First-principles data

Formula & Symmetry & Functional & Atomic volume [Å^3/atom] \\
\hline
tetragonal Tl2Cd2Cl3I3 & P-4m2 & PET-OMat-S (machine-learned potential) & 39 \\